First-principles data

bare Ru(0001), band of the Ru-Mo stretch of Mo bonded to five F and three Ru (mixed with the skeletal bend at Mo bonded to five F and three Ru; motion of the slab's own bonds; one mode per cell) at the reacting site after the step MoF6 → MoF5* + F*, 1.0 nm² cell | r2SCAN+rVV10 (remark: such values missed their lab check in r2SCAN+rVV10; the product may have lower forms) | ω_harm 336 cm^-1